DFT results

VAu (space group P4/nmm) by PBEsol → density of states within about 0.2 eV of the Fermi level 1.172 states/eV per atom, mean Fermi velocity 2.401 10⁵ m/s, spin polarisation near the Fermi level 10.64 %, shear modulus (Hill average) 43.49 GPa, Young's modulus (Hill average) 121.3 GPa, elastic constant C11 217.3 GPa
CrFe2Pd2 intermetallic (space group No. 139), under an applied pressure of 4.5 GPa by PBEsol (remark: doubtful) → density of states within about 0.2 eV of the Fermi level 1.115 states/eV per atom, spin polarisation near the Fermi level -8.62 %, largest spin moment on one atom 2.048 μB
molybdenum manganese oxide MoMn2O6 (space group No. 162) by PBEsol → density of states within about 0.2 eV of the Fermi level 0.451 states/eV per atom, spin polarisation near the Fermi level -59.75 %, largest spin moment on one atom 2.041 μB
Hf2NbSe2Te4 (space group No. 156), uniaxial strain ∥ [11-20]: +1% by TM → density of states within about 0.2 eV of the Fermi level 0.405 states/eV per atom
MgHfPd2 intermetallic (space group No. 225) by r2SCAN → density of states within about 0.2 eV of the Fermi level 0.543 states/eV per atom, mean Fermi velocity 6.390 10⁵ m/s, Drude plasma energy (mean over directions) 6.089 eV, resistivity times mean free path, ρλ (mean over directions) 9.009 10⁻¹⁶ Ω m²
hafnium ruthenium phosphide HfRu2P2 (space group No. 139) by r2SCAN → density of states within about 0.2 eV of the Fermi level 0.334 states/eV per atom, Drude plasma energy (mean over directions) 5.026 eV, Drude plasma energy (in the basal plane) 4.476 eV, Drude plasma energy (along c) 5.976 eV, resistivity times mean free path, ρλ (mean over directions) 13.08 10⁻¹⁶ Ω m², resistivity times mean free path, ρλ (in the basal plane) 15.49 10⁻¹⁶ Ω m²
strontium silver phosphide SrAg2P4 (space group No. 139), in the unit cell of SrPd2P4 by WC → density of states within about 0.2 eV of the Fermi level 0.375 states/eV per atom
SnSi2Ge3 (space group No. 156) by AM05 → density of states within about 0.2 eV of the Fermi level 0.075 states/eV per atom
PtAl3 intermetallic (space group No. 63) by r2SCAN → density of states within about 0.2 eV of the Fermi level 0.256 states/eV per atom
tantalum zirconium molybdenum phosphide TaZrMo2P4 (space group No. 25), in the unit cell of TaNbMo2P4 by PBEsol → density of states within about 0.2 eV of the Fermi level 0.332 states/eV per atom
silver bismuth telluride Ag3BiTe4 (space group No. 12) by PBEsol → density of states within about 0.2 eV of the Fermi level 0.385 states/eV per atom
titanium iron cobalt silicide TiFeCoSi (space group No. 216), in the unit cell of CrFeCoSi by vdW-DF-cx → density of states within about 0.2 eV of the Fermi level 0.523 states/eV per atom, mean Fermi velocity 2.117 10⁵ m/s, spin polarisation near the Fermi level 83.43 %, largest spin moment on one atom 0.559 μB